AlMg₃Ni₂ in Fd3̄m; r2SCAN; Ni 3d orbital occupancy per atom 9.0; DOS-weighted average of E − EF over occupied Ni 3d states -1.80 eV; Al 3p orbital occupancy per atom 3.0; DOS-weighted average of E − EF over occupied Al 3p states -3.42 eV
Be₄Li₂O₆Sr in P4/ncc; r2SCAN; O 2p orbital occupancy per atom 5.1; centre of gravity of the occupied O 2p states with respect to the top of the valence band -2.13 eV
Al₂Pd₄Y₃ in C2/m; r2SCAN; Y 4d orbital occupancy per atom 1.9; DOS-weighted average of E − EF over occupied Y 4d states -2.37 eV; Pd 4d orbital occupancy per atom 9.3; DOS-weighted average of E − EF over occupied Pd 4d states -3.64 eV; Al 3p orbital occupancy per atom 2.3; DOS-weighted average of E − EF over occupied Al 3p states -2.73 eV
As₄Cr₃Fe in P2/m; r2SCAN; As 4p orbital occupancy per atom 3.8; DOS-weighted average of E − EF over occupied As 4p states -3.49 eV
Br₈Cd₂PdRb₂ in C2/m; r2SCAN+rVV10; Rb 4p orbital occupancy per atom 6.0; centre of gravity of the occupied Rb 4p states with respect to the top of the valence band -9.56 eV; Cd 4d orbital occupancy per atom 10; centre of gravity of the occupied Cd 4d states with respect to the top of the valence band -7.67 eV; Pd 4d orbital occupancy per atom 8.9; centre of gravity of the occupied Pd 4d states with respect to the top of the valence band -1.48 eV
Pd₅PtSn₄ in Immm; r2SCAN; Sn 5p orbital occupancy per atom 2.6; DOS-weighted average of E − EF over occupied Sn 5p states -3.73 eV
AcN₂OTa in P1; r2SCAN; O 2p orbital occupancy per atom 4.8; centre of gravity of the occupied O 2p states with respect to the top of the valence band -3.61 eV; N 2p orbital occupancy per atom 4.0; centre of gravity of the occupied N 2p states with respect to the top of the valence band -2.41 eV
AgInO₈S₂ in C2/m; r2SCAN; Ag 4d orbital occupancy per atom 10; centre of gravity of the occupied Ag 4d states with respect to the top of the valence band -0.84 eV; In 5s orbital occupancy per atom 0.5; centre of gravity of the occupied In 5s states with respect to the top of the valence band -8.43 eV; In 5p orbital occupancy per atom 0.8; centre of gravity of the occupied In 5p states with respect to the top of the valence band -7.19 eV
Cs₂MnSe₄Ti in Fddd; r2SCAN+rVV10; Se 4p orbital occupancy per atom 4.9; centre of gravity of the occupied Se 4p states with respect to the top of the valence band -2.14 eV
K6HgSe4 in P63mc; r2SCAN+rVV10; K 3p orbital occupancy per atom 6.0; centre of gravity of the occupied K 3p states with respect to the top of the valence band -13.50 eV; Hg 5d orbital occupancy per atom 10; centre of gravity of the occupied Hg 5d states with respect to the top of the valence band -5.90 eV; Se 4p orbital occupancy per atom 5.3; centre of gravity of the occupied Se 4p states with respect to the top of the valence band -0.83 eV
CePmRb₂Se₄ in P2/m; r2SCAN+rVV10; Rb 4p orbital occupancy per atom 6.0; centre of gravity of the occupied Rb 4p states with respect to the top of the valence band -11.67 eV; Ce 5d orbital occupancy per atom 1.7; Ce 4f orbital occupancy per atom 1.2; centre of gravity of the occupied Ce 4f states with respect to the top of the valence band -0.20 eV; Pm 5d orbital occupancy per atom 1.8
GaHfIrPd in I4̄m2; r2SCAN; Hf 5d orbital occupancy per atom 3.0; DOS-weighted average of E − EF over occupied Hf 5d states -3.50 eV; Ir 5d orbital occupancy per atom 8.0; DOS-weighted average of E − EF over occupied Ir 5d states -3.25 eV; Pd 4d orbital occupancy per atom 9.1; DOS-weighted average of E − EF over occupied Pd 4d states -4.19 eV
Fr₃O₈Os₂ in R3̄m; r2SCAN; Os 5d orbital occupancy per atom 5.0; DOS-weighted average of E − EF over occupied Os 5d states -6.91 eV; O 2p orbital occupancy per atom 4.8; DOS-weighted average of E − EF over occupied O 2p states -4.93 eV
BaPd₃Pt₂ in P6/mmm; r2SCAN; Ba 5p orbital occupancy per atom 6.0; DOS-weighted average of E − EF over occupied Ba 5p states -12.55 eV; Pd 4d orbital occupancy per atom 9.3; DOS-weighted average of E − EF over occupied Pd 4d states -2.49 eV; Pt 5d orbital occupancy per atom 9.1; DOS-weighted average of E − EF over occupied Pt 5d states -2.44 eV
F₆ITl in R3̄m; r2SCAN; Tl 6s orbital occupancy per atom 2.0; centre of gravity of the occupied Tl 6s states with respect to the top of the valence band -2.18 eV; Tl 6p orbital occupancy per atom 0.3; centre of gravity of the occupied Tl 6p states with respect to the top of the valence band -3.90 eV; I 5p orbital occupancy per atom 1.7; centre of gravity of the occupied I 5p states with respect to the top of the valence band -7.08 eV
GaHf₆N₃ in P2₁/m; r2SCAN; Ga 4s orbital occupancy per atom 1.1; DOS-weighted average of E − EF over occupied Ga 4s states -6.86 eV; Ga 4p orbital occupancy per atom 2.5; DOS-weighted average of E − EF over occupied Ga 4p states -2.54 eV; Hf 5d orbital occupancy per atom 2.7; DOS-weighted average of E − EF over occupied Hf 5d states -2.67 eV
Al₅IrSc₆ in Cmmm; r2SCAN; Sc 3d orbital occupancy per atom 2.0; DOS-weighted average of E − EF over occupied Sc 3d states -2.24 eV; Ir 5d orbital occupancy per atom 8.0; DOS-weighted average of E − EF over occupied Ir 5d states -3.21 eV; Al 3p orbital occupancy per atom 2.4; DOS-weighted average of E − EF over occupied Al 3p states -2.87 eV
KNbNd₂O₆ in C2/m; r2SCAN; K 3p orbital occupancy per atom 5.9; centre of gravity of the occupied K 3p states with respect to the top of the valence band -11.98 eV; Nd 5d orbital occupancy per atom 1.2; centre of gravity of the occupied Nd 5d states with respect to the top of the valence band -2.27 eV; Nb 4d orbital occupancy per atom 2.6; centre of gravity of the occupied Nb 4d states with respect to the top of the valence band -3.32 eV
Cs₆MnTe₄ in P6₃mc; r2SCAN+rVV10; Te 5p orbital occupancy per atom 5.3; centre of gravity of the occupied Te 5p states with respect to the top of the valence band -0.93 eV
FeRuSiTi in F4̄3m; r2SCAN; Ti 3d orbital occupancy per atom 2.9; centre of gravity of the occupied Ti 3d states with respect to the top of the valence band -2.84 eV; Fe 3d orbital occupancy per atom 7.1; centre of gravity of the occupied Fe 3d states with respect to the top of the valence band -1.83 eV; Ru 4d orbital occupancy per atom 7.5; centre of gravity of the occupied Ru 4d states with respect to the top of the valence band -3.31 eV
Ca₂Cl₂Cu₂EuO₄ in I4/mmm; r2SCAN+U; O 2p orbital occupancy per atom 5.1; DOS-weighted average of E − EF over occupied O 2p states -3.98 eV; Cl 3p orbital occupancy per atom 5.7; DOS-weighted average of E − EF over occupied Cl 3p states -4.56 eV
Al₆Ga₂Sc in C2/m; r2SCAN; Sc 3d orbital occupancy per atom 2.1; DOS-weighted average of E − EF over occupied Sc 3d states -1.99 eV; Ga 4s orbital occupancy per atom 1.2; DOS-weighted average of E − EF over occupied Ga 4s states -5.98 eV; Ga 4p orbital occupancy per atom 2.1; DOS-weighted average of E − EF over occupied Ga 4p states -3.80 eV
AlMgPt in Pnma; r2SCAN; Pt 5d orbital occupancy per atom 9.2; DOS-weighted average of E − EF over occupied Pt 5d states -3.99 eV; Al 3p orbital occupancy per atom 2.5; DOS-weighted average of E − EF over occupied Al 3p states -3.82 eV
AgBS₂ in P2₁; r2SCAN; Ag 4d orbital occupancy per atom 9.8; centre of gravity of the occupied Ag 4d states with respect to the top of the valence band -3.16 eV; B 2p orbital occupancy per atom 2.2; S 3p orbital occupancy per atom 4.5; centre of gravity of the occupied S 3p states with respect to the top of the valence band -3.45 eV
Mn3B7O13F in R3c; r2SCAN+U; Mn 3d orbital occupancy per atom 5.2; centre of gravity of the occupied Mn 3d states with respect to the top of the valence band -2.31 eV; B 2p orbital occupancy per atom 1.1; centre of gravity of the occupied B 2p states with respect to the top of the valence band -6.62 eV; O 2p orbital occupancy per atom 5.0; centre of gravity of the occupied O 2p states with respect to the top of the valence band -4.39 eV
C12H32Cl2MgN4O6 in P-1; r2SCAN+rVV10; O 2p orbital occupancy per atom 4.9; centre of gravity of the occupied O 2p states with respect to the top of the valence band -3.57 eV; Cl 3p orbital occupancy per atom 5.7; centre of gravity of the occupied Cl 3p states with respect to the top of the valence band -0.37 eV
Ga₅Pt₂Ti₄ in P2/m; r2SCAN; Ti 3d orbital occupancy per atom 2.9; DOS-weighted average of E − EF over occupied Ti 3d states -1.88 eV; Pt 5d orbital occupancy per atom 8.9; DOS-weighted average of E − EF over occupied Pt 5d states -4.24 eV; Ga 4s orbital occupancy per atom 1.1; DOS-weighted average of E − EF over occupied Ga 4s states -6.74 eV
Ag₃Br₂Cl₆Re in C2/m; r2SCAN+rVV10; Cl 3p orbital occupancy per atom 5.4; DOS-weighted average of E − EF over occupied Cl 3p states -3.55 eV
Fe₂Li₅Mn₃O₁₀ in P1̄; r2SCAN+U; Mn 3d orbital occupancy per atom 4.9; centre of gravity of the occupied Mn 3d states with respect to the top of the valence band -3.79 eV; Fe 3d orbital occupancy per atom 5.7; centre of gravity of the occupied Fe 3d states with respect to the top of the valence band -6.07 eV; O 2p orbital occupancy per atom 5.2; centre of gravity of the occupied O 2p states with respect to the top of the valence band -3.36 eV
Sr2YGaTe5 in Cmc21; r2SCAN+rVV10; Te 5p orbital occupancy per atom 4.8; centre of gravity of the occupied Te 5p states with respect to the top of the valence band -1.88 eV
B₂FrO₆Pa in Pmn2₁; r2SCAN; O 2p orbital occupancy per atom 4.8; centre of gravity of the occupied O 2p states with respect to the top of the valence band -2.40 eV
K₃Np₂S₆Tl in C2/m; r2SCAN+rVV10; Np 5f orbital occupancy per atom 3.9; centre of gravity of the occupied Np 5f states with respect to the top of the valence band -1.16 eV; S 3p orbital occupancy per atom 4.7; centre of gravity of the occupied S 3p states with respect to the top of the valence band -2.27 eV